DFT results

| Crystal | Symmetry | Case | Theory | Surface energy [J/m2] |
|---|---|---|---|---|
| (211) FeTi surface | Pm-3m | non-spin-polarized | r²SCAN | 3.19 |